Calculated properties

HSE predicts that a Cr-for-B substitution in cubic boron monoarsenide [No. 216] (ground-state structure at each charge state q) (remark: not checked against measurements) has a formation enthalpy change ΔHf of the defect (q = -1, EF = E_VBM) at -1.5% hydrostatic volumetric strain of 234 meV, a formation enthalpy change ΔHf of the defect (q = -1, EF = E_VBM) at +1.5% hydrostatic volumetric strain of -230 meV, a ΔEf at -2% biaxial strain in the (001) plane, lowest-energy defect orientation, q = -1, EF = E_VBM of 307 meV, a ΔEf at +2% biaxial strain in the (001) plane, lowest-energy defect orientation, q = -1, EF = E_VBM of -807 meV, a change in defect formation energy at -1% strain under uniaxial stress along [110] for charge state -1, most favorable orientation, Fermi level at the VBM of -5 meV and a change in defect formation energy at +1% strain under uniaxial stress along [110] for charge state -1, most favorable orientation, Fermi level at the VBM of -205 meV.
HSE predicts that a Pd-for-In substitution in ZB indium(III) phosphide (ground-state structure at each charge state q) (remark: the spin is unsure) has a formation energy change ΔE_form of the defect in charge state 0 for a -1.5% hydrostatic change in cell volume of -80 meV, a formation energy change ΔE_form of the defect in charge state 0 for a +1.5% hydrostatic change in cell volume of 76 meV, a formation energy shift for q = 0 under -2% in-plane biaxial strain on (001), energetically preferred orientation of -105 meV, a formation energy shift for q = 0 under +2% in-plane biaxial strain on (001), energetically preferred orientation of 89 meV, a change in defect formation energy at -1% strain under uniaxial stress along [110] for charge state 0, most favorable orientation of -25 meV and a change in defect formation energy at +1% strain under uniaxial stress along [110] for charge state 0, most favorable orientation of 23 meV.
HSE predicts that Be on Ga's site in zinc-blende GaP [F-43m] (in its lowest form at each charge) (remark: not checked against measurements) has a formation enthalpy change ΔHf of the defect (q = -1, EF = E_VBM) at -1.5% hydrostatic volumetric strain of -100 meV, a formation enthalpy change ΔHf of the defect (q = -1, EF = E_VBM) at +1.5% hydrostatic volumetric strain of 94 meV, a strain-induced shift in formation energy under -2% in-plane biaxial strain on (001), q = -1, EF = E_VBM of -235 meV, a strain-induced shift in formation energy under +2% in-plane biaxial strain on (001), q = -1, EF = E_VBM of 3 meV, a change in defect formation energy at -1% strain under uniaxial stress along [110], charge state -1, Fermi level at the VBM of -97 meV and a change in defect formation energy at +1% strain under uniaxial stress along [110], charge state -1, Fermi level at the VBM of 1 meV.
HSE predicts that Be on Ga's site next to O on As's site in zinc-blende GaAs [F-43m] (in its lowest form at each charge) has a formation energy change ΔE_form of the defect in charge state 0 for a -1.5% hydrostatic change in cell volume of -178 meV, a formation energy change ΔE_form of the defect in charge state 0 for a +1.5% hydrostatic change in cell volume of 167 meV, a formation energy shift for q = 0 under -2% in-plane biaxial strain on (001), energetically preferred orientation of -295 meV, a formation energy shift for q = 0 under +2% in-plane biaxial strain on (001), energetically preferred orientation of 237 meV, a change in defect formation energy at -1% strain under uniaxial stress along [110] for charge state 0, most favorable orientation of -113 meV and a change in defect formation energy at +1% strain under uniaxial stress along [110] for charge state 0, most favorable orientation of 15 meV.
HSE gives As on N's site next to Cd on Ga's site in wurtzite GaN [P63mc] (in its lowest form at each charge) (remark: not checked against measurements) a formation enthalpy change ΔHf of the defect (q = +1, EF = E_VBM) at -1.5% hydrostatic volumetric strain of 440 meV, a formation enthalpy change ΔHf of the defect (q = +1, EF = E_VBM) at +1.5% hydrostatic volumetric strain of -429 meV, a strain-induced shift in formation energy under +2% in-plane biaxial strain on (001), q = +1, EF = E_VBM of -1151 meV, a change in defect formation energy at -1% strain under uniaxial stress along [100] for charge state +1, most favorable orientation, Fermi level at the VBM of 263 meV and a change in defect formation energy at +1% strain under uniaxial stress along [100] for charge state +1, most favorable orientation, Fermi level at the VBM of -191 meV.
HSE gives the Zr-Al pair (Zr_Sc–Al_Sc) in cubic scandium(III) oxide [No. 206] (ground-state structure at each charge state q) (remark: not checked against measurements) a formation enthalpy change ΔHf of the defect (q = +1, EF = E_VBM) at -1.5% hydrostatic volumetric strain of -117 meV, a formation enthalpy change ΔHf of the defect (q = +1, EF = E_VBM) at +1.5% hydrostatic volumetric strain of 112 meV, a ΔEf at -2% biaxial strain in the (001) plane, lowest-energy defect orientation, q = +1, EF = E_VBM of -110 meV, a ΔEf at +2% biaxial strain in the (001) plane, lowest-energy defect orientation, q = +1, EF = E_VBM of 256 meV, a change in defect formation energy at -1% strain under uniaxial stress along [110] for charge state +1, most favorable orientation, Fermi level at the VBM of -26 meV and a change in defect formation energy at +1% strain under uniaxial stress along [110] for charge state +1, most favorable orientation, Fermi level at the VBM of 42 meV.
HSE gives Li on Mg's site next to Ti on Mg's site in MgO [Fm-3m] (in its lowest form at each charge) (remark: the supercell may bias an open shell's anisotropy; not checked against measurements) a formation energy change ΔE_form of the defect in charge state 0 for a -1.5% hydrostatic change in cell volume of 9 meV, a formation energy change ΔE_form of the defect in charge state 0 for a +1.5% hydrostatic change in cell volume of -10 meV, a formation energy shift for q = 0 under -2% in-plane biaxial strain on (001), energetically preferred orientation of -22 meV, a formation energy shift for q = 0 under +2% in-plane biaxial strain on (001), energetically preferred orientation of -70 meV, a change in defect formation energy at -1% strain under uniaxial stress along [110] for charge state 0, most favorable orientation of -5 meV and a change in defect formation energy at +1% strain under uniaxial stress along [110] for charge state 0, most favorable orientation of -16 meV.
HSE predicts that the Y-Al pair (Y_Ge–Al_Ge) in alpha-quartz germanium oxide [No. 152] (ground-state structure at each charge state q) (remark: the pair may not be bound; not checked against measurements) has a formation enthalpy change ΔHf of the defect (q = -2, EF = E_VBM) at -1.5% hydrostatic volumetric strain of 81 meV, a formation enthalpy change ΔHf of the defect (q = -2, EF = E_VBM) at +1.5% hydrostatic volumetric strain of -91 meV, a strain-induced shift in formation energy under -2% in-plane biaxial strain on (001), q = -2, EF = E_VBM of 124 meV, a strain-induced shift in formation energy under +2% in-plane biaxial strain on (001), q = -2, EF = E_VBM of -237 meV, a change in defect formation energy at -1% strain under uniaxial stress along [100] for charge state -2, most favorable orientation, Fermi level at the VBM of 5 meV and a change in defect formation energy at +1% strain under uniaxial stress along [100] for charge state -2, most favorable orientation, Fermi level at the VBM of -65 meV.
HSE gives Nb on Ga's site in CuAu-I ordered InGaAs2 [P-4m2] (an ordered alloy, in its lowest form at each charge) (remark: not checked against measurements) a formation energy change ΔE_form of the defect in charge state 0 for a -1.5% hydrostatic change in cell volume of 47 meV, a formation energy change ΔE_form of the defect in charge state 0 for a +1.5% hydrostatic change in cell volume of -44 meV, a strain-induced shift in formation energy under -2% in-plane biaxial strain on (001), charge state q = 0 of 91 meV, a strain-induced shift in formation energy under +2% in-plane biaxial strain on (001), charge state q = 0 of -92 meV, a formation-energy shift for charge state 0 at -1% strain under uniaxial stress along [100] of the tetragonal cell of 22 meV and a formation-energy shift for charge state 0 at +1% strain under uniaxial stress along [100] of the tetragonal cell of -23 meV.
HSE predicts that the Ca-Be pair (Ca_Al–Be_Al) in wurtzite aluminium nitride (ground-state structure at each charge state q) (remark: not checked against measurements) has a formation enthalpy change ΔHf of the defect (q = -1, EF = E_VBM) at -1.5% hydrostatic volumetric strain of 143 meV, a formation enthalpy change ΔHf of the defect (q = -1, EF = E_VBM) at +1.5% hydrostatic volumetric strain of -147 meV, a strain-induced shift in formation energy under -2% in-plane biaxial strain on (001), q = -1, EF = E_VBM of 474 meV, a strain-induced shift in formation energy under +2% in-plane biaxial strain on (001), q = -1, EF = E_VBM of -559 meV, a change in defect formation energy at -1% strain under uniaxial stress along [100] for charge state -1, most favorable orientation, Fermi level at the VBM of 78 meV and a change in defect formation energy at +1% strain under uniaxial stress along [100] for charge state -1, most favorable orientation, Fermi level at the VBM of -116 meV.
HSE predicts that the P-La pair (P_Si–La_Hf) in hafnium orthosilicate [No. 141] (ground-state structure at each charge state q) (remark: not checked against measurements) has a formation enthalpy change ΔHf of the defect (q = -2, EF = E_VBM) at -1.5% hydrostatic volumetric strain of 498 meV, a formation enthalpy change ΔHf of the defect (q = -2, EF = E_VBM) at +1.5% hydrostatic volumetric strain of -502 meV, a strain-induced shift in formation energy under -2% in-plane biaxial strain on (001), q = -2, EF = E_VBM of 755 meV, a strain-induced shift in formation energy under +2% in-plane biaxial strain on (001), q = -2, EF = E_VBM of -726 meV, a change in defect formation energy at -1% strain under uniaxial stress along [100] for charge state -2, most favorable orientation, Fermi level at the VBM of 177 meV and a change in defect formation energy at +1% strain under uniaxial stress along [100] for charge state -2, most favorable orientation, Fermi level at the VBM of -181 meV.
HSE gives F on O's site next to Ge on Si's site in α-quartz SiO2 [P3221] (in its lowest form at each charge) (remark: the supercell may bias an open shell's anisotropy; not checked against measurements) a formation energy change ΔE_form of the defect in charge state 0 for a -1.5% hydrostatic change in cell volume of 68 meV, a formation energy change ΔE_form of the defect in charge state 0 for a +1.5% hydrostatic change in cell volume of -68 meV, a strain-induced shift in formation energy under -2% in-plane biaxial strain on (001), charge state q = 0 of 147 meV, a strain-induced shift in formation energy under +2% in-plane biaxial strain on (001), charge state q = 0 of -167 meV, a change in defect formation energy at -1% strain under uniaxial stress along [100] for charge state 0, most favorable orientation of 21 meV and a change in defect formation energy at +1% strain under uniaxial stress along [100] for charge state 0, most favorable orientation of -55 meV.